| crystal | case | method | remark | calculated mean energy of the majority-spin Pb s level in the gap (above the valence band edge) [eV] | calculated bottom of the majority-spin Pb s level in the gap (above the valence band edge) [eV] | calculated top of the majority-spin Pb s level in the gap (above the valence band edge) [eV] | filling of the majority-spin Pb s level in the gap [%] | share on Pb of the majority-spin Pb s level in the gap [%] |
|---|---|---|---|---|---|---|---|---|
| P63mc phase of GaN incorporating 1.2×10²¹ Pb atoms per cm³ in place of 2.78% of its Ga atoms | periodic array of neutral dopants, at the undoped r2SCAN lattice, no spin-orbit coupling | TASK on r2SCAN geometries | not checked against measurements | 2.19 | 1.90 | 2.26 | 100 | 32 |